DFT results

| Compound | System | Theory | Remark | Minimum adsorbate–surface Si–Ru distance [angstrom] | Nearest-neighbor distance from adsorbate Si to surface Si [angstrom] | Length of the C–H bond in the adsorbed state [angstrom] | Length of the C–Si bond in the adsorbed state [angstrom] | Longest silicon-hydrogen bond length in the adsorbate [angstrom] |
|---|---|---|---|---|---|---|---|---|
| SiH₂CH₃ on O-precovered (13.4 O/nm²) Ru/Si-terminated CsCl-type RuSi(110) | slab area 0.97 × 10⁻¹⁴ cm² per cell | rev-vdW-DF2 | the surface itself rearranges; the layer rearranges into a lower form than its reference; the layer has a lower arrangement that the search missed; may include a further rebuilding of the surface | 2.45 | 2.90 | 1.10 | 1.88 | 1.51 |